Ti7Cr in Cmmm, no. 65 by HSE06 -> lowest zone-center optical phonon frequency (negative if imaginary) -35.61 cm-1
LiAgB2Se4 in I-4, no. 82, in the unit cell of LiAgB2S4 by r2SCAN -> lowest zone-center optical phonon frequency (negative if imaginary) 38.43 cm-1
Ga8N5P3 in P3m1 by PBEsol -> lowest zone-center optical phonon frequency (negative if imaginary) 44.99 cm-1
TaGa2Al3 in P-4m2, no. 115, in the unit cell of HfGa2Al3 by HSE06 -> lowest zone-center optical phonon frequency (negative if imaginary) 93.91 cm-1
TiMo2VSi4 in Pmm2, no. 25 by PET-MAD-S 1.6 (machine-learned potential) -> lowest zone-center optical phonon frequency (negative if imaginary) 142.1 cm-1
Ru2Cu in P-6m2, no. 187, in the unit cell of Ru2Rh by r2SCAN -> lowest zone-center optical phonon frequency (negative if imaginary) 56.26 cm-1
Cs2MgH4 in I4/mmm, +2.4% biaxial strain in the (100) plane, other dimensions held by PBEsol -> lowest zone-center optical phonon frequency (negative if imaginary) 59.73 cm-1, average electronic part of the relative permittivity 3.736, static refractive index n(0) averaged over directions 1.933
ZrSHCl in R3m, no. 160, uniaxial [1-100] strain of -2.4% by r²SCAN+D3(BJ) -> lowest zone-center optical phonon frequency (negative if imaginary) 185.0 cm-1
SiSe2F5 in C2/m, no. 12, +0.75% [100]/[010] shear strain by r²SCAN+D3(BJ) -> lowest zone-center optical phonon frequency (negative if imaginary) 48.88 cm-1
MnGaSi in I4/mmm, no. 139, +2% biaxial (001) strain at constant perpendicular cell length by PBEsol -> lowest zone-center optical phonon frequency (negative if imaginary) 78.47 cm-1
Sr3Mg2Cu2As4 in P-3m1, no. 164 by PBEsol -> lowest zone-center optical phonon frequency (negative if imaginary) 57.59 cm-1
CaZn2PI3 in Pm, no. 6 by LDA -> lowest zone-center optical phonon frequency (negative if imaginary) 25.05 cm-1
Gd2BiO2 in I4/mmm, no. 139, -1% biaxial strain parallel to (001) by CHGNet 0.3.0 (machine-learned potential) -> lowest zone-center optical phonon frequency (negative if imaginary) 43.01 cm-1
Pd5Pt in Cmmm, no. 65 by PBEsol -> lowest zone-center optical phonon frequency (negative if imaginary) 121.5 cm-1
YCuSeTe in R-3m, no. 166, in the unit cell of LaCuSeTe by MACE-MPA-0 (machine-learned potential) -> lowest zone-center optical phonon frequency (negative if imaginary) 36.37 cm-1
LiIrS2 in P-3m1, no. 164 by r²SCAN+D3(BJ)-ATM -> lowest zone-center optical phonon frequency (negative if imaginary) 175.7 cm-1, average electronic part of the relative permittivity 10.20, static refractive index n(0) averaged over directions 3.194
VRu3 in Pmm2, no. 25 by MACE-MPA-0 (machine-learned potential) -> lowest zone-center optical phonon frequency (negative if imaginary) 103.0 cm-1
HfN2O6F2 in P-3m1, no. 164 by rVV10 -> lowest zone-center optical phonon frequency (negative if imaginary) -103.2 cm-1
InAl2BP4 in R3m by PBEsol -> lowest zone-center optical phonon frequency (negative if imaginary) 54.37 cm-1, κl,avg (300 K) 6.393 W/(m K), phonon thermal conductivity κph in the plane normal to c at 300 K 7.545 W/(m K), lattice thermal conductivity (κxx + κyy + κzz)/3 at 300 K with one isotope per element 6.399 W/(m K)
ordered In0.25Ga0.75As in Pmm2, no. 25 by GFN1-xTB (tight binding) -> lowest zone-center optical phonon frequency (negative if imaginary) 37.55 cm-1
SnPt3Ge2 in P6/mmm by LDA -> lowest zone-center optical phonon frequency (negative if imaginary) -39.21 cm-1
lanthanum lutetium oxide in P3m1, no. 156, pressurized to 12 GPa by PET-OMat-S (machine-learned potential) -> lowest zone-center optical phonon frequency (negative if imaginary) 110.2 cm-1, κl,avg (300 K) 8.685 W/(m K), phonon thermal conductivity κph in the plane normal to c at 300 K 8.251 W/(m K), c-axis κ_lat at 300 K 9.553 W/(m K), lattice thermal conductivity (κxx + κyy + κzz)/3 at 300 K with one isotope per element 8.687 W/(m K)
θ-Al2O3 in C2/m by PBEsol -> lowest zone-center optical phonon frequency (negative if imaginary) 186.0 cm-1, average electronic part of the relative permittivity 3.204, static refractive index n(0) averaged over directions 1.790 [observed: Al2O3 (phase not stated): electronic permittivity = 3.1, refractive index = 1.76 (at 760 nm)]
Hf2Co3Al in R-3m, no. 166 by r2SCAN -> lowest zone-center optical phonon frequency (negative if imaginary) 88.62 cm-1